Simulation summary

Cd₅HgS₃Se₃ in Cm, #8
functional: r2SCAN
density: 5.561 g/cc
average nearest-neighbour interatomic distance: 2.577 Å
lattice constant a: 7.370 Å
cell parameter along the b axis: 12.76 Å
lattice constant c: 7.378 Å
∠(a, c) of the conventional cell: 109.5 degrees

Ag₅NiPt₂ in Cmmm, #65
functional: r2SCAN
density: 12.88 g/cc
average nearest-neighbour interatomic distance: 2.735 Å
lattice constant a: 7.817 Å
cell parameter along the b axis: 8.283 Å
lattice constant c: 3.935 Å
mean interatomic distance between platinum and its 12 nearest neighbouring atoms: 2.830 Å

AgCu₃Hf₄Mg₄Zn₄ in P-43m, #215
functional: r2SCAN
density: 8.546 g/cc
average nearest-neighbour interatomic distance: 2.757 Å
lattice constant a: 6.435 Å
mean interatomic distance between copper and its 8 nearest neighbouring atoms: 2.772 Å
mean interatomic distance between silver and its 8 nearest neighbouring atoms: 2.831 Å

Pt₃S₃Te₅Ti in Cm, #8
functional: r²SCAN+D3(BJ)
density: 8.041 g/cc
average nearest-neighbour interatomic distance: 2.511 Å
lattice constant a: 23.66 Å
cell parameter along the b axis: 3.767 Å
lattice constant c: 6.373 Å
∠(a, c) of the conventional cell: 96.06 degrees

CsI₃KNa in C2/m, #12
functional: r2SCAN
density: 3.543 g/cc
average nearest-neighbour interatomic distance: 3.448 Å
lattice constant a: 26.44 Å
cell parameter along the b axis: 4.978 Å
lattice constant c: 8.675 Å
∠(a, c) of the conventional cell: 109.0 degrees

Co₃Ir₃Rh₃Ta₂V in P-1, #2
functional: r2SCAN
density: 15.23 g/cc
average nearest-neighbour interatomic distance: 2.621 Å
lattice constant a: 5.307 Å
cell parameter along the b axis: 5.316 Å
lattice constant c: 6.528 Å
mean interatomic distance between vanadium and its 12 nearest neighbouring atoms: 2.646 Å

K2Na2CuPdS4 in Cm
functional: r2SCAN
density: 3.160 g/cc
average nearest-neighbour interatomic distance: 2.617 Å
lattice constant a: 11.18 Å
cell parameter along the b axis: 3.554 Å
lattice constant c: 11.17 Å
∠(a, c) of the conventional cell: 90.85 degrees

ZrTi2Pd4Sb4 in I-42m
functional: HSE06
density: 7.739 g/cc
average nearest-neighbour interatomic distance: 2.644 Å
lattice constant a: 6.210 Å
lattice constant c: 12.24 Å
mean interatomic distance between zirconium and its 4 nearest neighbouring atoms: 2.678 Å
mean interatomic distance between titanium and its 4 nearest neighbouring atoms: 2.626 Å